Task: estimate the binary-encounter-Bethe (BEB) theory on Hartree-Fock orbitals with an ωB97M-V threshold result for gaseous GeMe2(NH2)2 (name: diaminodimethylgermane) (remark: not checked against measurements).
Answer: total EI cross section (10 eV) 0.154 Å², total EI cross section (12 eV) 0.535 Å², total EI cross section (15 eV) 1.79 Å², total EI cross section (20 eV) 4.93 Å², total EI cross section (30 eV) 9.55 Å² and total EI cross section (50 eV) 13.4 Å²

Task: estimate the PBEsol on r2SCAN+rVV10 geometries result for a freestanding (-111)-oriented monoclinic Hf0.5Zr0.5O2 (P21/c) thin film with a thickness of 6 cation layers (Hf and Zr in alternate planes, bare, doped with 1 Si for Hf per 44 Å² cell, dopants in the outermost cation layer) (remark: the same calculation in r2SCAN+rVV10 missed its lab check).
Answer: energy of segregation from the middle of the slab (negative if exothermic) -1.077 eV per Si

Q: What does HSE06 give for nitrogen at the oxygen position (N(O)) in cubic Y2O3 (charge +3, spin 1, about C1 symmetry, nucleus: O with 4 Y at 2.24 to 2.35 Å, 2.94 Å from the atom with the most spin) (remark: this charge is never the stable one)?
A: The ¹⁷O HFC principal value A_ii (lowest in magnitude) is 0.20 MHz, the principal component of A(¹⁷O) with the second-largest magnitude is 0.28 MHz, the ¹⁷O principal hyperfine coupling constant (largest in magnitude) is -3.63 MHz and the core contribution to the ¹⁷O Fermi contact term is 0.84 MHz.

Task: estimate the RPBE result for a Si dangling bond (backed by two C and one N) near the interface of nitrided SiO2 on 4H-SiC(11-20) (0.6 Å into the 4H-SiC from interface 2, total charge 0, reaction: Si-H + H′2 → Si-H′ + HH′) (remark: one path at one site in one model; the same calculation in HSE06 missed its lab check).
Answer: energy barrier from the initial state to the transition state 1.94 eV, activation energy for the reverse reaction, E_a,r 2.60 eV and ΔE_rxn -0.66 eV